When the 180° domain wall on (010) in polar orthorhombic (Pca21) HfO2 (with the tetragonal pattern reversed and the polar layers in register, which is locally Pbca, at +2% biaxial strain across the polar axis) is calculated with r2SCAN meta-GGA (remark: not checked against measurements), the DW energy is 27.7 mJ/m², the barrier for the whole domain wall to move one step, with oxygen crossing the cation plane is 268.9 mJ/m² and the polarisation change across the domain wall, with oxygen crossing the cation plane is 145.9 μC cm⁻².

When a 90° (101) domain wall with head-to-tail polarization in ferroelectric Pca2_1 ZrO₂ (a twin that exchanges a and c, by the operation (c,b,a)) is calculated with r2SCAN meta-GGA (remark: not checked against measurements), the DW energy is 381 mJ/m², the coherent domain-wall motion barrier per step, with O kept in its cation tetrahedron is 131.2 mJ/m² and the ΔP across the domain wall with O confined to its cation tetrahedron is 71.6 μC cm⁻².